Calculated properties

amorphous SiO2 with a surface F coverage of 4.1 nm⁻², etch step (*O)SiF3 + CH3F(g) → *OCH3 + SiF4(g) (CH3F breaking the last Si-O back bond; once the site has reacted with 2 HF), reacting Si initially has nearest neighbors F at 1.56, 1.57 and 1.57 Å and O at 1.60 Å and loses its bond to the one at 1.60 Å, 1.45 nm² cell
functional: r²SCAN+rVV10
remark: one patch of a glass that a learned potential made; one site of one small amorphous model; the surface is metastable, as it has a lower form; charges from the smooth valence density
Bader charge of the reacting O atom at the transition state: -1.52 e
Bader charge of the reacting Si atom at the transition state: 3.30 e
Bader charge of the reacting C atom at the transition state: 0.03 e
Bader charge of the reacting F atom at the transition state: -0.77 e